Simulation summary

Crystal  Case  Theory  Spin density integrated over the atom's Voronoi cell [electrons]
silicon  nearest-neighbor C_Si–Crᵢ pair, charge 0, spin 2, about Cs symmetry, nucleus: Si with 1 C at 1.94 Å, 3 Si at 2.33 to 2.48 Å and 1 Cr at 2.56 Å, 2.56 Å from the atom with the most spin, mean of 2 alike  DD-PBE0 on HSE06 geometries  0.043